Calculated properties

We ran r2SCAN+rVV10 on a shorted capacitor of wurtzite AlN (0001) between Si-ended CoSi2(001) electrodes (8 cation planes thick, fluorite-type CoSi2 strained to fit the film, abrupt single-domain model, at the interface that the polarization points toward) (remark: not checked against measurements; an electrode reconstructed) and found that its areal density of contacts from the film's Al to the electrode's Si is 12.0 per nm², its shortest length of contacts from the film's Al to the electrode's Si is 2.51 Å and its mean length of contacts from the film's Al to the electrode's Si is 2.58 Å.